Computed values

r²SCAN+rVV10 gives the band of the Zr-O stretch of OH bonded to Hf and Zr (mixed with the Hf-O stretch of O bonded to Hf and Zr; one mode per cell) at the reacting site after the step Zr-O-H* + Hf(NMe2)4 → Zr-O-Hf(NMe2)3* + HNMe2 (earlier: ZrCl4 binds at O-H and loses Cl as HCl, then H2O replaces the grafted group's Cl with OH, releasing HCl (three times)) on α-cristobalite SiO2(101) surface with 4.9 single silanol groups per nm² (1.6 nm² cell) (remark: such values missed their lab check in r2SCAN+rVV10; the product may have lower forms; less sure, as it couples to atoms that were held) an ω_harm of 534 cm⁻¹ and a harmonic frequency of the deuterated isotopologue (D replacing H) of 540 cm⁻¹.